Calculated properties

| crystal | symmetry | case | method | remark | result |
|---|---|---|---|---|---|
| NbTa2O6 | No. 164 | +2.4% biaxial strain in the (0001) plane | r²SCAN | - | volume 10.3 Å³/atom |
| Pb4GeSn3 | P2 | +1% uniaxial strain along [001] | r²SCAN | - | longest distance from Pb to its first shell of neighbours 2.973 Å; mean transverse strain -0.347 % |
| Pb3ZrTi2O9 | P4mm | +1.5% biaxial strain in the (001) plane | MACE-MPA-0 (machine-learned potential) | - | volume 14.6 Å³/atom |
| orthorhombic palladium monosilicide | - | +0.8% biaxial strain in the (010) plane | r²SCAN | - | density of states within about 0.2 eV of the Fermi level 0.237 states/eV per atom |
| LaFe3Si2 | P6/mmm | spins alternating (0001) planes | LDA | doubtful: it includes the strain energy of another functional's geometry | energy relative to the ferromagnetic start -0.35 meV per Fe atom |
| nickel disilicide (NiSi2) | No. 225 | - | GGA-PBEsol | - | density of states within about 0.2 eV of the Fermi level 0.305 states/eV per atom; mean Fermi velocity 6.836 10⁵ m/s |
| CoCu | No. 65 | - | WC | - | magnetic moment 0.82 μB/atom |
| Ti4In2CN | No. 164 | - | LDA | - | density of states within about 0.2 eV of the Fermi level 0.398 states/eV per atom |
| RbLaPb2O6 | No. 123 | - | MACE-MPA-0 (machine-learned potential) | - | elastic constant C44 47.34 GPa |
| Bi2Se2Te | - | sheet, -2% biaxial strain in its plane | LDA | - | energy relative to the unstrained cell 6.536 meV/atom; mean in-plane stress, positive in tension -1.768 N/m |
| ordered PbS0.5Se0.5 | No. 166 | - | GGA-PBEsol | - | volume 27.0 Å³/atom |
| ordered Ga1.5Al0.5O3 | No. 146 | +1.5% biaxial strain in the (0001) plane | GFN1-xTB (tight binding) | - | volume 10.5 Å³/atom |
| ordered In0.5Ga0.5Sb | No. 59 | - | GGA-PBEsol | - | volume 29.9 Å³/atom |
| α-LiH2N | I-4 | at 4 GPa | GGA-PBEsol | - | change in volume -10.43 % |
| Sr2TiGeO6 | No. 225 | - | r²SCAN | doubtful | hole mass (harmonic mean over directions) 1.096 m_e |
| SnGeSiSe6 | P2 | - | GGA-PBE | doubtful: the gap is so narrow that the bands may be crossed or inverted | computed smallest direct gap 0.103 eV |